DFT results

## NbRh5 in Cmmm, (001) in-plane biaxial strain of -2.4%
r2SCAN results
volume: 13.9 Å3/atom

## Ba3SrPb2S8 in C2
rev-vdW-DF2 results
volume: 30.6 Å3/atom

## Ga3VO7 in R3m, +1% biaxial strain in the (11-20) plane
PET-OMat-S (machine-learned potential) results
volume: 12.6 Å3/atom

## Pd3Ga in Pm-3m
mBEEF results
volume: 14.4 Å3/atom

## Mg2GaSi in Amm2, -2.25% strain applied along the [100] axis
LDA results
volume: 18.2 Å3/atom

## NaIn3P2Te2 in P-4m2, (001) in-plane biaxial strain of -1%
r2SCAN+rVV10 results
volume: 30.6 Å3/atom

## K4ZnSb2 in R-3m
r2SCAN+D4 results
volume: 42.3 Å3/atom

## LiSeS7 in Cm
LDA results
volume: 19.5 Å3/atom